Calculations on Ta diffusion in fcc Rh (bulk) with RPBE (remark: the same calculation in r2SCAN missed its lab check) yield a migration barrier of the pair of substitutional Ta and a vacancy on Rh sites of 1.86 eV.